First-principles data

At the HSEsol level, the (10-10) surface of Co3Zn (space group R-3m) (5.1 Å film) shows a work function of 4.40 eV.